bare Si(100)-p(2×2) with buckled dimers, reaction SiH3(NiPr2) → SiH3* + NiPr2* (dissociative adsorption), 1.18 nm² cell by r2SCAN+rVV10 (remark: this method missed its lab check on barriers; the path was followed in a higher electronic state) → ΔE‡ relative to the adsorbed reactants 0.27 eV, relative energy of the TS (separated reactants = 0) -1.01 eV, activation energy of the backward reaction 1.33 eV, largest energy rise from any state to any later state along the reaction coordinate 0.27 eV
silicon-rich amorphous SiN:H containing 13 at.% hydrogen (modeled as Si$_{52}$N$_{56}$H$_{16}$), reaction Si-H + HBr → Si-Br + H2 of one molecule with one Si-H bond, at one 1.48 Å bond picked as typical, with the attacked Si bonded to 1 H, 2 N and 1 Si, and the leaving H to 1 Si by r2SCAN+rVV10 (remark: barely checked against measurements; the glass is a bond-switching model; other bonds change too; probably about 0.2 eV too low, to judge by coupled cluster on molecules; the highest of 3 saddles; the molecule is no longer intact at the start; a higher saddle may lie on the way) → reaction barrier measured from the molecule's most stable state beside the bond 1.94 eV
clean c(4×4)β-reconstructed AlAs(001) surface, reaction H2S(g) → SH* + H* (dissociative adsorption) at the two atoms of one dimer (bare As and bare As), the dimer is the middle one of its block, 1.28 nm² cell by r2SCAN+rVV10 (remark: this method missed its lab check on barriers) → ΔE‡ relative to the adsorbed reactants 1.34 eV, relative energy of the TS (separated reactants = 0) 1.11 eV, activation energy of the backward reaction 0.28 eV, largest energy rise from any state to any later state along the reaction coordinate 1.34 eV
clean Ge(111)-(2×2) with adatoms, reaction SiHCl3(g) → SiCl3* + H* (dissociative adsorption; SiCl3 goes to the Ge rest atom and H to the Ge adatom) at an adatom and the nearest rest atom (bare Ge and bare Ge), 1.66 nm² cell by HSE06-D3(BJ)//r2SCAN+rVV10 (remark: r2SCAN+rVV10 missed its lab check on barriers) → activation energy with respect to the adsorbed reactant 0.55 eV, saddle-point energy relative to the separated reactants -0.05 eV, barrier for the reverse reaction 0.51 eV, overall barrier height, largest energy difference between any state and a later, higher one 0.55 eV